| crystal | symmetry | system | theory | remark | result |
|---|---|---|---|---|---|
| RuNi₃Si₈ | Pm3̄m | neutral nickel vacancy, 24-site supercell | GGA-PBEsol | - | density of states within about 0.4 eV of the Fermi level 0.251 states/eV per atom |
| P₂SeS₂ | Cm | - | r2SCAN+D4 | doubtful | density of states within about 0.4 eV of the Fermi level 0.091 states/eV per atom |
| C15 Zn₂Mg | - | neutral hydrogen interstitial defect, 24-site supercell | GGA-PBE | - | density of states within about 0.4 eV of the Fermi level 0.286 states/eV per atom |
| 1T-TiSe₂ | P3̄m1 | - | LDA | - | density of states within about 0.4 eV of the Fermi level 0.324 states/eV per atom |
| Zr₃CN | R32 | neutral carbon vacancy, 30-site supercell | GGA-PBEsol | - | density of states within about 0.4 eV of the Fermi level 0.614 states/eV per atom |
| WMo3 | R-3m | - | GGA-PBEsol | - | density of states within about 0.4 eV of the Fermi level 0.604 states/eV per atom |
| ZrHf₇CN₇ | P1 | nitrogen-site sulfur (site 1 of 7), substituted fraction x = 1/14 | GGA-PBEsol | - | density of states within about 0.4 eV of the Fermi level 0.237 states/eV per atom |
| AlB₃P₂Sb₂ | Cmm2 | phosphorus-site silicon, substituted fraction x = 1/8 | LDA | - | density of states within about 0.4 eV of the Fermi level 0.123 states/eV per atom |
| HfMoN2 | P-6m2 | - | GGA-PBEsol | - | density of states within about 0.4 eV of the Fermi level 0.293 states/eV per atom |
| ReO₃ | P6₃22 | with +1.5% equibiaxial strain applied parallel to (0001) | r²SCAN | doubtful: the average over energy may be far from the value at the Fermi level itself, and can even change the other way | density of states within about 0.4 eV of the Fermi level 0.255 states/eV per atom |
| InCdSc₆ | P6̄m2 | scandium-site tantalum (site 2 of 2), substituted fraction x = 1/18 | GGA-PBEsol | doubtful: the average over energy may be far from the value at the Fermi level itself, and can even change the other way | density of states within about 0.4 eV of the Fermi level 1.317 states/eV per atom |
| 211 MAX phase AlNb₂C | - | - | GGA-PBEsol | - | density of states within about 0.4 eV of the Fermi level 0.357 states/eV per atom |
| VCoTe₄ | P6̄m2 | vanadium-site molybdenum, substituted fraction x = 1/4 | rev-vdW-DF2 | - | density of states within about 0.4 eV of the Fermi level 0.685 states/eV per atom; spin polarisation near the Fermi level -9.28 %; net spin moment of the cell 1.634 μB; largest spin moment on one atom 0.553 μB |
| Al₂Mg | I4/mmm | neutral antisite aluminum on the magnesium sublattice, 27-site supercell | GGA-PBEsol | - | density of states within about 0.4 eV of the Fermi level 0.399 states/eV per atom |
| covellite CuS | - | - | RPBE | - | density of states within about 0.4 eV of the Fermi level 0.300 states/eV per atom |
| orthorhombic NiGe | - | - | r²SCAN | - | density of states within about 0.4 eV of the Fermi level 0.311 states/eV per atom |
| MoAl5 | P6322 | - | r2SCAN+rVV10 | - | density of states within about 0.4 eV of the Fermi level 0.180 states/eV per atom |
| Ni₆Pt₂GeSi₇ | Pm | - | r²SCAN | - | density of states within about 0.4 eV of the Fermi level 0.279 states/eV per atom |
| PtSTe | P3̄m1 | tellurium-site chlorine, substituted fraction x = 1/8 | PBE+D3(BJ) | doubtful: it relaxed to a cell whose proportions differ from the given one's by over 8% | density of states within about 0.4 eV of the Fermi level 0.382 states/eV per atom |
| Ge₇C | P4̄3m | carbon-site nitrogen, substituted fraction x = 1/4 | GGA-PBE | - | density of states within about 0.4 eV of the Fermi level 0.164 states/eV per atom |
| PtPd₃Ge₄ | Pm | - | WC | - | density of states within about 0.4 eV of the Fermi level 0.276 states/eV per atom |
| Ti₂CN | R3̄m | neutral antisite nitrogen on the carbon sublattice, 28-site supercell | LDA | - | density of states within about 0.4 eV of the Fermi level 0.322 states/eV per atom |
| TiAs | P63/mmc | - | GGA-PBE | - | density of states within about 0.4 eV of the Fermi level 0.500 states/eV per atom |
| Ag₃AsO₄ | P4̄3n | - | PW91 | doubtful | density of states within about 0.4 eV of the Fermi level 0.079 states/eV per atom |
| B₃N₂P | P3m1 | neutral boron vacancy (next to 4 N), 24-site supercell | GGA-PBEsol | doubtful | density of states within about 0.4 eV of the Fermi level 0.111 states/eV per atom |
| NbSnS4 | C2/m | - | GGA-PBE | - | density of states within about 0.4 eV of the Fermi level 0.353 states/eV per atom |
| LiFeP | P4/nmm | Cd substituting for Li, 25% Cd | GGA-PBE | - | density of states within about 0.4 eV of the Fermi level 0.381 states/eV per atom |
| Ta₄ZrC₅ | C2/m | tantalum-site titanium (site 2 of 2), substituted fraction x = 1/12 | GGA-PBE | - | density of states within about 0.4 eV of the Fermi level 0.289 states/eV per atom |
| Nb₂TaTiC₂ | P3m1 | tantalum-site hafnium, substituted fraction x = 1/4 | GGA-PBEsol | - | density of states within about 0.4 eV of the Fermi level 0.637 states/eV per atom |
| 1T-PtSe2 | P-3m1 | As substituting for Se, 1 in 18 | PBE+D3(BJ) | doubtful | density of states within about 0.4 eV of the Fermi level 0.251 states/eV per atom |
| Ru₂YSi₂ | I4/mmm | neutral yttrium vacancy, 25-site supercell | GGA-PBEsol | - | density of states within about 0.4 eV of the Fermi level 0.522 states/eV per atom |
| MnCo6Pt | P4/mmm | Zn substituting for Co (next to 8 Co and 4 Mn), 16.7% Zn | r²SCAN | - | density of states within about 0.4 eV of the Fermi level 0.699 states/eV per atom; spin polarisation near the Fermi level -71.20 %; net spin moment of the cell 13.17 μB; largest spin moment on one atom 3.489 μB |